First-principles data

- cubic silver (space group Fm-3m, No. 225), adsorbed S* on the (111) facet, unreconstructed vicinal (332), close-packed B-type steps (triangular microfacet), terrace width 13.2 Å, one S per 8.6 Å of step length, S in an fcc site at the step, bound to 2 step-edge and 1 terrace Ag: r2SCAN+rVV10 on rescaled PBEsol geometries (remark: not checked against measurements) energy relative to the most stable terrace site -0.10 eV
- cubic copper (space group Fm-3m, No. 225), adsorbed N* on the (111) facet, N at the A-type step, bound to 2 step-edge and 2 step-foot Cu atoms, unreconstructed vicinal (557) surface, terrace width 12.4 Å, one N per 7.6 Å of step length: DFT (PBEsol) (remark: not checked against measurements) energy relative to the most stable terrace site -0.69 eV
- cubic platinum (space group Fm-3m, No. 225), adsorbed H* on the (111) facet, H* on the hcp site in the middle of the terrace (CN = 3 to terrace Pt), one adsorbate per 8.3 Å step length, non-reconstructed (332) vicinal slab, 12.8 Å terraces, close-packed B-step with a triangular microfacet: r2SCAN+rVV10 on rescaled PBEsol geometries (remark: not checked against measurements) energy relative to the most stable terrace site 0.15 eV
- Ru (space group P63/mmc), adsorbed atomic N on the (0001) surface, unreconstructed, with the B step (close-packed, with a triangular microfacet), on the vicinal (01-19) surface with terraces 10.5 Å wide on average, between A and B steps in turn, one N per 8.1 Å of step, with N at the step, bonded to 2 Ru of the step's edge: DFT (PBEsol) (remark: not checked against measurements) energy relative to the most stable terrace site 0.45 eV